DFT results

With r²SCAN on r²SCAN+rVV10 geometries, we obtain for an O atom (in CHO2; bonded to C, and to 2 Y of the surface) of reacted HCOOH (split into CHO2 (on Y) and H (on O)) on pristine bixbyite-type Y2O3(111) (coverage 0.52 per nm²) (remark: other products may be lower) a ground-state QTAIM charge of O of -1.33 e, a Q_Bader of O (final state, incl. core-hole charge) of -0.75 e and an adsorbate's uptake of Bader electrons in response to core ionisation (overstates the charge transfer) of 0.16.
With DFT-r2SCAN, we obtain for Sr on Zr's site next to a vacancy of O in monoclinic ZrO2 (space group P21/c) (charge 0, on the O site with 3 Zr at 2.05 to 2.16 Å) a q_Bader(O) at 3.0 Å from the defect centre (mean of 2 atoms, higher-valued of 2 distinct sets there) of -1.33 e, an atoms-in-molecules (AIM) charge of one zirconium atom 3.0 Å from the defect's center of 2.61 e, an O Bader charge (mean of 3 atoms, 3.3 Å from defect centre) of -1.36 e, an atoms-in-molecules (AIM) charge of one zirconium atom 3.9 Å from the defect's center of 2.66 e, an atoms-in-molecules (AIM) charge of one oxygen atom 4.0 Å from the defect's center of -1.36 e and an atoms-in-molecules (AIM) charge of one oxygen atom 5.0 Å from the defect's center of -1.34 e.